compound & case & functional & remark & net spin on the atom (in its Voronoi cell) [electrons] \\
\hline
c-Si & vanadium in an interstitial position, charge 0, spin 5/2, about Td symmetry, nucleus: Si with 4 Si at 2.35 to 2.36 Å, 8.18 Å from the atom with the most spin, mean of 12 alike & r²SCAN on HSE06 geometries & the ground state is unsure & 0.007 \\